First-principles data

PBEsol ΔSCF on r2SCAN+rVV10 geometries predicts that a Si atom (in Cl2HSi; bonded to H and 2 Cl, and to O of the surface) of reacted SiHCl3 (split into Cl2HSi (on Ga and O) and Cl (on Ga)) on bare β-Ga2O3(010) (coverage 0.73 per nm²) (remark: not checked against measurements; the surface is metastable, as it has a lower form; other products may be lower) has a Si 2p3/2 core-electron binding energy shift (ΔCEBE) from Si attached to H and 3 Cl in gaseous SiHCl<sub>3</sub> of -0.48 eV.